Simulation summary

| Crystal | System | Method | Remark | Result |
|---|---|---|---|---|
| Cu self-diffusion along the Σ11 (332)[1-10] symmetric tilt grain boundary in fcc Cu | - | GGA-PBEsol | the same calculation in r2SCAN missed its lab check | migration barrier of the Cu vacancy (along [1-10]) 0.54 eV; migration barrier of the Cu vacancy (along [11-3]) 0.85 eV; migration barrier of the Cu self-interstitial (along [1-10]) 0.38 eV; migration barrier of the Cu self-interstitial (along [11-3]) 1.29 eV |
| Cu self-diffusion along the coincidence interface of Cu(111) with two sheets of 2H-MoS2 | matched at 19:12 surface cells, rotated by 6.6°, MoS2 strained by -0.2% and -0.2% | RPBE+D4 | the same calculation in r2SCAN missed its lab check; an idealized interface | migration barrier of the Cu vacancy (along [-101]) 0.80 eV; migration barrier of the Cu vacancy (along [1-21]) 0.80 eV; migration barrier of the Cu self-interstitial (along [-101]) 0.93 eV; migration barrier of the Cu self-interstitial (along [1-21]) 0.93 eV |
| Cu self-diffusion along the coincidence interface of Cu(001) with TiN(001) | 13:9 lattice match, 33.7° rotation, strains of 1.5% and 1.5% in TiN | RPBE | the same calculation in r2SCAN missed its lab check; an idealized interface | migration barrier of the Cu vacancy (along [110]) 0.43 eV; migration barrier of the Cu vacancy (along [-110]) 0.43 eV; migration barrier of the Cu self-interstitial (along [110]) 0.57 eV; migration barrier of the Cu self-interstitial (along [-110]) 0.57 eV |